* MnLiNaI$_{4}$ (I$\bar{4}$): r2SCAN+rVV10 (remark: doubtful) mean electron effective mass 3.82 electron masses
* La$_{2}$Se$_{3}$ (R$\bar{3}$c), (0001) facet, 6.5 Å thin film: HSE06 theoretical band gap 2.57 eV [expt.: bulk La2Se3 (I-43d): band gap 2.3 eV]